DFT results

With r2SCAN, we obtain for the neutral point defect V_Ti (next to 3 C and 3 N) in rhombohedral C2Cr2N3Ti3 in R-3m (40-atom supercell) a mean radial displacement of the defect's first coordination shell (positive outward) of 0.065 Å and a displacement d_max of the most displaced host atom of 0.100 Å.